First-principles data

When RbKCdO2 in I4mm (+3% biaxial strain in the (001) plane) is calculated with PBEsol+D3(BJ), the mean atomic volume is 22.3 Å³/atom.
We ran PBEsol on Au12Sn3Sb in Fmm2 (remark: doubtful: it relaxed to a cell whose proportions differ from the given one's by over 8%) and found that its mean atomic volume is 18.5 Å³/atom.
When LaAuTe2 in Pnnm is calculated with MACE-MPA-0 (machine-learned potential) (remark: doubtful: it relaxed to a cell whose proportions differ from the given one's by over 8%), the mean atomic volume is 35.2 Å³/atom.
We ran rVV10 on C4H8N10S8 in P-1 and found that its mean atomic volume is 13.6 Å³/atom.